First-principles data

Formula, Symmetry, Case, Functional, Remark, Result, measured
MgGeN2, "P3m1, trigonal", "(11-20) surface plane, 8.1 Å film", PBE+D3(BJ), -, electron affinity 4.08 eV, -
cobalt hafnium silicide (Co2HfSi2), "I4/mmm, tetragonal", "(100) surface plane, 3.7 Å film", PBEsol, -, E_surf 2.61 J m⁻², -
magnesium iron oxide (MgFe2O3), "I4/mmm, tetragonal", "(001) surface plane, 19.3 Å film", PET-OMat-S (machine-learned potential), -, E_surf 0.61 J m⁻², -
CuBiOTe, P4/nmm, "(100) surface, 4.1 Å film", r2SCAN, -, electron affinity 3.80 eV, -
SnGeSi4, P21, "neutral Ge-on-Si antisite (next to 2 Ge and 2 Sn), 24-atom cell, from the pure elements", LDA, doubtful: it relaxed to a cell whose proportions differ from the given one's by over 8%, E_form -0.07 eV, -
hexagonal delafossite ScCuO2, -, -, r2SCAN, -, formation energy from the elements -2.60 eV/atom, -
Hf2ZrSe3S3, -, nanosheet, PBEsol, -, E_vac − E_VBM 5.86 eV, -
niobium molybdenum nitride (NbMoN2), "P6_3/mmc, hexagonal", -, PBE, -, lattice parameter a 2.889 Å; cell length c 11.58 Å; ρ_calc 8.603 g cm⁻³; avg. NN distance rNN 2.182 Å; shortest interatomic distance d_min 2.155 Å, -
molybdenum platinum silicide (MoPt2Si3), "Pmc2_1, orthorhombic", "Ge_Si defect (next to 1 Mo, 5 Pt and 2 Si), 1 in 12", PBE, -, electronic density of states near the Fermi level (within about 0.4 eV) 0.223 states/eV per atom, -
TiSn2S5Se, "P3m1, trigonal", "P_S defect (site 2 of 5), 1 in 20", PBE+D3(BJ), "doubtful: the moment doesn't fit the electron count, so bands are partly filled on this k-mesh", total spin moment per cell 0.575 Bohr magnetons; largest local magnetic moment (spin contribution) 0.146 Bohr magnetons, -
2H-VS2, -, "nanosheet, 4 layers", PBE+D3(BJ), -, net spin moment 0.28 μ_B/atom, -
HfPt3Se4Te4, "P3m1, trigonal", -, r2SCAN+D3(BJ), -, average volume per atom 24.9 Å³/atom, -
rock-salt ZrN, -, "(001) surface plane, 6.8 Å film", PBE, doubtful: it includes the strain energy of another functional's geometry, E_surf 1.31 J m⁻², -
zirconium tantalum carbide (ZrTa5C6), "P-3m1, trigonal", "Sc_Ta defect (site 3 of 3), 20% Sc", PBE, -, electronic density of states near the Fermi level (within about 0.4 eV) 0.267 states/eV per atom, -
Ge2SnSiO8, "Immm, orthorhombic", -, SevenNet-l3i5+D3(BJ) (machine-learned potential), -, formation energy from the elements -1.90 eV/atom, -
half-Heusler MnAuSb, -, "Co_Mn defect, 25% Co", r2SCAN, not the ground state, electronic density of states near the Fermi level (within about 0.4 eV) 0.677 states/eV per atom; spin polarization around the Fermi energy -63.87 %; total spin moment per cell 16.35 Bohr magnetons; largest local magnetic moment (spin contribution) 4.348 Bohr magnetons, -
gallium aluminum indium sulfide (Ga2AlInS6), "R3, rhombohedral", -, PBEsol, doubtful, static dielectric constant 21.7, -
PbCdSSe, "R3m, rhombohedral", "(11-20) surface plane, 8.5 Å film", r2SCAN, -, electron affinity 3.47 eV, -
B1 CsF, -, "V_F[0] defect, 32-atom cell", LDA, -, calculated maximum gap around the Fermi energy 4.761 eV; calculated gap between the highest occupied and lowest unoccupied levels 0.000 eV, "undoped CsF (rocksalt, Fm-3m): band gap 9.9 eV"
EuGe2-type SrGe2, -, "N_i[0] defect, 27-atom cell", PBE, doubtful, total spin moment per cell 0.307 Bohr magnetons; largest local magnetic moment (spin contribution) 0.034 Bohr magnetons, -
ScGaAl2N4, Pm, "Mg substituting for Sc, under +3% of biaxial strain in the (010) plane ({11-20} on the underlying hexagonal axes), 1 in 4", PBEsol, -, total spin moment per cell 0.992 Bohr magnetons; largest local magnetic moment (spin contribution) 0.241 Bohr magnetons, -
vacancy-ordered double perovskite Cs2SnCl6, "Fm-3m, cubic", "(111) surface plane, 17.9 Å film", LDA, -, calculated direct band gap 2.557 eV, "bulk Cs2SnCl6 (vacancy-ordered double perovskite, Fm-3m): band gap 3.9 eV"
beta-Ti3Au, "Pm-3n, cubic", "Ti_Au[0] defect, 32-atom cell, Ti-rich", r2SCAN, -, E_form 0.84 eV, -
SnSiO4, P21, -, PBE+D3(BJ), -, average volume per atom 14.4 Å³/atom, -